compound	symmetry	system	functional	remark	result
ZrCu4Si2 (zirconium copper silicide)	P42/mnm, #136	(211) facet	RPBE	on (211), with the saddle 0.05 eV below the gas	RPBE energy barrier for dissociative chemisorption of H2O(g) 0.00 eV
Ba8ZrTi7O24 (barium zirconium titanium oxide)	I4mm, #107	-	hybrid DFT (HSE06)	-	theoretical band gap 3.39 eV